First-principles data

Within r²SCAN, Sn<sub>2</sub>SbTe<sub>3</sub>Se (C2) is found to have a mass per unit volume of 5.864 g/cc, a mean nearest-neighbor separation of 2.908 Å, an a-axis length of 14.66 Å, a b-axis length of 8.619 Å, a c lattice constant of 10.26 Å and an angle between the a and c axes of the conventional cell of 134.2 °.
Hf<sub>2</sub>AgLi<sub>3</sub>Ba<sub>4</sub>S<sub>10</sub> (P1) was studied in PBEsol, where its mass per unit volume equals 4.947 g/cc, its mean nearest-neighbor separation equals 2.540 Å, its a-axis length equals 7.041 Å, its b-axis length equals 7.919 Å, its c lattice constant equals 8.978 Å and its mean nearest-neighbour (NN) distance of lithium for a coordination number of 4 equals 2.391 Å.